{"compound": "free-standing (100) slab of polar orthorhombic (Pca21) Hf₀.₅Zr₀.₅O₂ with 6 cation layers", "system": "spontaneous polarization along c, alternate-plane Hf/Zr ordering, 1×2 surface cell, unterminated, 1 Mg_Hf and 1 V_O in a 51 Å² cell, dopants in the central cation layers", "method": "r²SCAN+rVV10", "remark": "not checked against measurements; the doped film is only metastable", "avg. effective CN of Mg": 4.8, "average bond length around magnesium [Å]": 2.051, "avg. Mg partial charge (Bader) [e]": 1.70, "separation of the closest Mg–V_O pair [Å]": 2.35, "bond-vector change averaged over bonds far from the dopants [Å]": 0.09}